* bixbyite In2O3 (Ia-3), Ru on In's site, S6-symmetric In site, charge +2, 3 unpaired electrons, no free-carrier scattering: r2SCAN + T-matrix and Boltzmann transport (remark: this method missed its lab check on dopants that give free carriers; the defect's scattering is probably a little low; leaves out scattering by the defect's spin or reorientation; the change in the bonds probably reaches beyond the atoms calculated) threshold defect concentration (lowering the lattice thermal conductivity at 300 K by 10%) 1.4e+20 cm⁻³